* (010)-oriented monoclinic GeSiN2O surface in Cc, #9, 11.3 Å thick layer: HSE06@PBE IP 7.52 eV